We ran optB88-vdW//rev-vdW-DF2 on the reaction Rh(EtCp)(cod)* + O* → Rh(cyclo[CH2CH2CHCHCH2CHCHCH])(EtCp)* + OH* on Rh(100) (cod: 1,5-cyclooctadiene) (remark: the same calculation in rev-vdW-DF2 missed its lab check; an adsorbed state has a lower form, perhaps behind a barrier; a lower path, on which other bonds change too, may exist) and found that its barrier height from the separately adsorbed reactants is 1.48 eV.
When the reaction IrCp(CO)2* + O* → Ir(cyclo[CCHCHCHCH])(CO)2* + OH* on Ir(111) precovered with 5.0 O per nm² (in-plane cell area 1.61 nm²) is calculated with rev-vdW-DF2 (remark: this method missed its lab check on clean surfaces' barriers; an adsorbate's ring lies on the surface, and has nearly left its metal), the barrier height from the separately adsorbed reactants is 1.10 eV.